First-principles data

[GGA-PBEsol] Tl6Sb5Bi (P-4m2) (remark: doubtful): density of states N(E) averaged over approximately E_F ± 0.4 eV = 0.230 states/eV per atom
[PET-OMat-S (machine-learned potential)] orthorhombic FeCoNi2 (Cmmm): formation energy per atom = -0.04 eV atom⁻¹
[DFT-LDA] Hg7SeSTe5 (Cm): atomic volume = 31.4 Å^3/atom
[GGA-PBEsol] orthorhombic V3CrO8 (Cmmm): atomic volume = 9.6 Å^3/atom
[RPBE] orthorhombic VWC (Pmn21), -0.8% [100] uniaxial strain: density of states N(E) averaged over approximately E_F ± 0.2 eV = 0.539 states/eV per atom
[DFT-LDA] hexagonal WMoN2 (P-6m2): density of states N(E) averaged over approximately E_F ± 0.4 eV = 0.364 states/eV per atom, energy relative to the P3m1 ordering with 12% unlike pairs = 0.249 meV/atom
[GGA-PBE] orthorhombic FeTaS4 (Cmmm), (001) biaxial strain, ε = -0.5%: density of states N(E) averaged over approximately E_F ± 0.4 eV = 0.635 states/eV per atom, maximum local spin moment = 1.255 μ_B, elastic strain energy = 0.542 meV/atom, average in-plane stress (σ_xx + σ_yy)/2 (tensile > 0) = -0.848 GPa
[rigid-ion Morse (force field)] alpha-quartz silica, biaxially strained by +1.5% in the (0001) plane, cell otherwise fixed: elastic strain energy = 1.629 meV/atom, average in-plane stress (σ_xx + σ_yy)/2 (tensile > 0) = 1.333 GPa
[GGA-PBEsol] Mn2VSbTe5, freestanding sheet (remark: doubtful): workfunction = 4.97 eV
[GGA-PBE] Zr3TiO8 (Amm2): cell parameter a = 3.582 Å, b lattice parameter = 7.113 Å, c lattice constant = 10.60 Å, mass per unit volume = 5.527 g/cm^3, average nearest-neighbor distance = 2.007 Å
[PET-OMat-S (machine-learned potential)] Ga2TeSe, sheet, -1% uniaxial strain along a shortest lattice vector (remark: without LO-TO splitting): highest-frequency Γ mode without LO–TO splitting = 280 1/cm
[AM05] NbMoS3Se, freestanding sheet (remark: doubtful): workfunction = 5.89 eV
[BLYP] trigonal CdHg3Zn2O6 (P3m1), at 9 GPa: atomic volume = 15.2 Å^3/atom
[MACE-MPA-0 (machine-learned potential)] hexagonal Pb2Ti2P3Cl3 (P-6m2) (remark: without LO-TO splitting): highest-frequency Γ mode without LO–TO splitting = 324 1/cm
[r2SCAN meta-GGA] hexagonal Y4As2S3 (P-6m2): polycrystalline shear modulus in the Voigt-Reuss-Hill approximation = 32.98 GPa, E_VRH = 85.42 GPa, second-order elastic constant C11 = 121.9 GPa, second-order elastic constant C12 = 58.50 GPa, second-order elastic constant C13 = 33.52 GPa, second-order elastic constant C33 = 130.9 GPa
[PET-MAD-S 1.6 (machine-learned potential)] MgZnO2 (Pmn21), -0.8% uniaxial strain along [001] (remark: without LO-TO splitting): highest-frequency Γ mode without LO–TO splitting = 629 1/cm